With ωB97M-V//ωB97X-D3(BJ), we obtain for the removal of PF3 from gaseous Ru(CO)4(PF3) to leave Ru(CO)4 (remark: not checked against measurements) a bond dissociation energy (BDE) at 0 K of 1.47 eV. With r2SCAN meta-GGA, we obtain for a lanthanum–oxygen divacancy (V_{La}–V_{O}) in hexagonal La2O3 (P-3m1, No. 164) (global-minimum configuration found for each charge state) (remark: not checked against measurements) a (1-/2-) thermodynamic transition level above the valence band edge of 3.62 eV, a pressure coefficient of ε(-1/-2) − E_V of -1 meV/GPa and a rate of change with pressure of E_C − E_T for the (-1/-2) level of 2 meV/GPa.